Calculated properties

Formula, Space group, Theory, Remark, Maximum zone-center phonon frequency (no LO-TO splitting) [cm-1], experiment
eulytite (bismuth orthosilicate), -, r2SCAN, without LO-TO splitting, 985, -
AsNiO3, P1, r2SCAN+U, without LO-TO splitting, 863, -
BaNd2NiO5, Immm, r2SCAN, without LO-TO splitting, 684, -
Hf3O8Zr, P-1, r2SCAN, without LO-TO splitting, 766, -
wolframite-type magnesium tungstate, -, r2SCAN, without LO-TO splitting, 921, "highest zone-centre phonon = 916.8 cm⁻¹ (wolframite, highest Raman-active mode (Ag); infrared modes not listed, Raman spectroscopy)"
alpha-SrSiO3, C2/c, r2SCAN, without LO-TO splitting, 1148, -
terbium calcium oxyborate, Cm, r2SCAN, without LO-TO splitting, 1359, -
Cs3Sr2H7, I4/mmm, r2SCAN, without LO-TO splitting, 1115, -